Formula & Symmetry & Case & Method & Remark & WF [eV] \\
\hline
Hf2PdAu3 & P4mm & (110) surface, 7.4 Å film & r²SCAN & - & 4.47 \\
HfNi3Zn2 & P-3m1 & (10-10) surface, 3.6 Å film & r²SCAN & - & 3.55 \\
LaNiCuGa & R3m & (11$\bar{2}$0) surface, 4.2 Å thin film & HSE06 & - & 3.65 \\
PdGeBi & C2/m & (100) surface, 8.8 Å thin film & PBEsol & - & 4.26 \\
Ti2AgAl3 & Cmmm & (010) surface, 12.4 Å film & HSE06 & - & 4.19 \\
CoPt3 & - & (111) film, about 11 Å thick, with Zn for the outermost Co & HSE03 & doubtful & 5.14 \\
TaRuGe & P-6m2 & (11-20) surface, 10.6 Å film & GAM & - & 4.35 \\
MgZr$_{3}$Pt$_{2}$PdIn$_{2}$ & Amm2 & (010) surface, 13.1 Å thin film & PBEsol & - & 4.15 \\
WMoGe$_{4}$ & Cmmm & (010) surface, 16.4 Å thin film & LDA & - & 4.63 \\
Hf$_{2}$Zr$_{3}$N$_{4}$ & P$\bar{3}$m1 & (10$\bar{1}$0) surface, 5.6 Å thin film & HSE06 & - & 3.57 \\
Nb$_{4}$W$_{3}$Mo$_{4}$ & C2/m & (110) surface, 13.3 Å thin film & r2SCAN+SOC & - & 4.27 \\
TaNbAgS$_{4}$ & - & neutral vacancy on the Ta sublattice in a sheet, supercell of 28 atoms & optB88-vdW & doubtful & 6.06 \\
TiPdSi & Pnma & (001) surface, 11.0 Å thin film & PBEsol & - & 4.01 \\
LaRh4In6 & I-42m & (100) surface, 10.3 Å film & r2SCAN+SOC & - & 4.11 \\
Pt2PdNi3 & P3m1 & (11-20) surface, 8.0 Å film & WC & - & 4.79 \\
LiLuNiGe & F$\bar{4}$3m & (110) surface, 8.7 Å thin film & HLE16 & - & 2.51 \\